DFT results

* Ba$_4$N$_2$BrCl [R$\bar{3}$m, No. 166]: r2SCAN+rVV10 modulus of the bromine nuclear quadrupole coupling e²Qq/h 38.1 MHz, position of the highest-frequency peak in the bromine NQR spectrum 19.0 MHz, electric field gradient V$_{zz}$ at Cl 1.07 ×10²¹ V/m², Cl quadrupolar asymmetry parameter η$_Q$ 0.00, modulus of the chlorine nuclear quadrupole coupling e²Qq/h 2.11 MHz, position of the highest-frequency peak in the chlorine NQR spectrum 1.06 MHz
* KLi$_6$ZrO$_6$ [R$\bar{3}$m, No. 166]: r²SCAN modulus of the lithium nuclear quadrupole coupling e²Qq/h 0.216 MHz, position of the highest-frequency peak in the lithium NQR spectrum 0.109 MHz, electric field gradient V$_{zz}$ at Zr 8.12 ×10²¹ V/m², Zr quadrupolar asymmetry parameter η$_Q$ 0.00, modulus of the zirconium nuclear quadrupole coupling e²Qq/h 34.6 MHz, position of the highest-frequency peak in the zirconium NQR spectrum 10.4 MHz